Computed values

* Ir3Ni3Ti2 (Pmmm): r²SCAN+rVV10 elongation of the equilibrium shape 1.03, flatness of the equilibrium shape 1.01, mean surface energy of the equilibrium shape 3.091 J/m², formation energy of a 5 nm particle -0.310 eV per atom, sphericity of the equilibrium shape 0.95
* stannite HgCu2GeTe4 (I-42m): r²SCAN+rVV10 elongation of the equilibrium shape 1, flatness of the equilibrium shape 1.09, share of the equilibrium shape on its main form of face 24 %, mean surface energy of the equilibrium shape 0.487 J/m², formation energy of a 5 nm particle -0.017 eV per atom, sphericity of the equilibrium shape 0.97
* stannite CuZn2GaSe4 (I-42m): r²SCAN+rVV10 elongation of the equilibrium shape 1.04, flatness of the equilibrium shape 1, share of the equilibrium shape on its main form of face 57 %, mean surface energy of the equilibrium shape 0.59 J/m², formation energy of a 5 nm particle -0.585 eV per atom, sphericity of the equilibrium shape 0.92
* CuTa2Te4 (Pm): r²SCAN+rVV10 (remark: with most of the surface rearranged) elongation of the equilibrium shape 1.03, flatness of the equilibrium shape 1.281, share of the equilibrium shape on its main form of face 38 %, mean surface energy of the equilibrium shape 0.53 J/m², formation energy of a 5 nm particle -0.231 eV per atom, sphericity of the equilibrium shape 0.87
* TaHfSe4 (C2/m): r2SCAN meta-GGA elongation of the equilibrium shape 1.26, share of the equilibrium shape on its main form of face 81 %
* SnCdLi2Se4 (I-42m): r²SCAN+rVV10 (remark: with most of the surface rearranged) elongation of the equilibrium shape 1, flatness of the equilibrium shape 1.19, share of the equilibrium shape on its main form of face 30 %, mean surface energy of the equilibrium shape 0.59 J/m², formation energy of a 5 nm particle -0.794 eV per atom, sphericity of the equilibrium shape 0.95
* Y11La4S22 (C2/m): r²SCAN+rVV10 elongation of the equilibrium shape 1.05, flatness of the equilibrium shape 1.018, share of the equilibrium shape on its main form of face 19 %, mean surface energy of the equilibrium shape 0.91 J/m², formation energy of a 5 nm particle -2.302 eV per atom, sphericity of the equilibrium shape 0.92
* TaTiN (P3m1): r2SCAN meta-GGA elongation of the equilibrium shape 1.12, flatness of the equilibrium shape 1, share of the equilibrium shape on its main form of face 76.8 %, mean surface energy of the equilibrium shape 2.40 J/m², formation energy of a 5 nm particle -1.004 eV per atom, sphericity of the equilibrium shape 0.88
* V2Hf2C3 (C2/m): r2SCAN meta-GGA elongation of the equilibrium shape 1.06, flatness of the equilibrium shape 1.03, share of the equilibrium shape on its main form of face 64 %, mean surface energy of the equilibrium shape 2.23 J/m², formation energy of a 5 nm particle -0.599 eV per atom, sphericity of the equilibrium shape 0.84
* In2Ir2Ac (I4/mmm): r²SCAN+rVV10 elongation of the equilibrium shape 1.13, flatness of the equilibrium shape 1, share of the equilibrium shape on its main form of face 42 %, mean surface energy of the equilibrium shape 1.32 J/m², formation energy of a 5 nm particle -0.310 eV per atom, sphericity of the equilibrium shape 0.95
* ScRh3B (Pm-3m): r2SCAN meta-GGA elongation of the equilibrium shape 1, flatness of the equilibrium shape 1, mean surface energy of the equilibrium shape 2.299 J/m², formation energy of a 5 nm particle -0.561 eV per atom, sphericity of the equilibrium shape 0.98
* NbLi5O5 (C2/m): r2SCAN meta-GGA elongation of the equilibrium shape 1.42, flatness of the equilibrium shape 1.31, share of the equilibrium shape on its main form of face 37 %, mean surface energy of the equilibrium shape 0.79 J/m², formation energy of a 5 nm particle -2.391 eV per atom, sphericity of the equilibrium shape 0.84
* Tl2AuLa (I4/mmm): r²SCAN+rVV10 elongation of the equilibrium shape 1, flatness of the equilibrium shape 1.09, share of the equilibrium shape on its main form of face 29 %, mean surface energy of the equilibrium shape 0.932 J/m², formation energy of a 5 nm particle -0.361 eV per atom, sphericity of the equilibrium shape 0.97
* TaSr2N3 (C2/c): r²SCAN+rVV10 elongation of the equilibrium shape 1.18, flatness of the equilibrium shape 1.201, share of the equilibrium shape on its main form of face 37 %, mean surface energy of the equilibrium shape 1.15 J/m², formation energy of a 5 nm particle -1.228 eV per atom, sphericity of the equilibrium shape 0.87
* Sc5Sb2Se (Pnma): r²SCAN+rVV10 elongation of the equilibrium shape 1.09, flatness of the equilibrium shape 1.05, share of the equilibrium shape on its main form of face 38 %, mean surface energy of the equilibrium shape 1.197 J/m², formation energy of a 5 nm particle -0.937 eV per atom, sphericity of the equilibrium shape 0.94
* Zr5Sb3Se (P6_3/mcm): r²SCAN+rVV10 elongation of the equilibrium shape 1, flatness of the equilibrium shape 1.326, share of the equilibrium shape on its main form of face 47 %, mean surface energy of the equilibrium shape 1.23 J/m², formation energy of a 5 nm particle -0.783 eV per atom, sphericity of the equilibrium shape 0.95